Computed values

a vacancy of Ta in amorphous Ru50Ta50 (mean over sites) was studied in r²SCAN (remark: not checked against measurements; a learned potential made the glass; only 2 sites gave a value; sites were chosen for an easy hop of the host's atom), where its migration barrier for a neighbouring Ta atom jumping into the vacancy equals 0.83 eV. Within r²SCAN, amorphous TaB<sub>2</sub> with an Ta vacancy (mean of the per-site values) (remark: not checked against measurements; a learned potential made the glass; sites were chosen for an easy hop of the host's atom) is found to have a migration barrier for a neighbouring Ta atom jumping into the vacancy of 1.89 eV. Within RPBE on r2SCAN geometries, amorphous Ta<sub>50</sub>Si<sub>20</sub>N<sub>30</sub> with an Ta vacancy (mean of the per-site values) (remark: not checked against measurements; a learned potential made the glass; sites were chosen for an easy hop of the host's atom) is found to have a migration barrier for a neighbouring Ta atom jumping into the vacancy of 1.61 eV. amorphous Ta<sub>4</sub>N<sub>5</sub> with an Ta vacancy (mean of the per-site values) was studied in r²SCAN (remark: not checked against measurements; a learned potential made the glass; sites were chosen for an easy hop of the host's atom), where its migration barrier for a neighbouring Ta atom jumping into the vacancy equals 0.91 eV.